Calculated properties

r2SCAN-L predicts that W substituting for Pt in Pt2Al3 [P-3m1] (1 in 18) (remark: doubtful: it includes the strain energy of another functional's geometry) has a ΔE_sub of 4.19 eV.
PBEsol gives Ge substituting for Al (site 2 of 2) in In2AlP3 [Pm] (1 in 4) a ΔE_sub of 1.69 eV.
rev-vdW-DF2 gives substitutional sulfur on the arsenic site (SAs) in Al1 As1 In3 Sb3 [P3m1] (sublattice concentration 1/4) (remark: doubtful: it includes the strain energy of another functional's geometry) a ΔE_sub of -0.30 eV.
SOGGA predicts that substitutional bismuth on the lead site (BiPb) (site 2 of 2) in Pb6 Se5 [C2/m] (sublattice concentration 1/18) (remark: doubtful: it includes the strain energy of another functional's geometry) has a ΔE_sub of 0.72 eV.
TPSS predicts that substitutional manganese on the boron site (MnB) in c-BP (sublattice concentration 1/27) (remark: doubtful: it includes the strain energy of another functional's geometry) has a ΔE_sub of 3.00 eV.
PBEsol gives substitutional hafnium on the scandium site (HfSc) in Ga5 Ru1 Sc1 [P4/mmm] (sublattice concentration 1/4) a ΔE_sub of 0.52 eV.
r2SCAN+SOC gives substitutional rhenium on the indium site (ReIn) in TiAl3-type Pd3In [I4/mmm] (sublattice concentration 1/8) a ΔE_sub of 2.98 eV.
HSE06 predicts that substitutional nitrogen on the carbon site (NC) in Al2 C1 Mn2 Y1 [P4/mmm] (sublattice concentration 1/4) (remark: doubtful) has a ΔE_sub of -2.71 eV.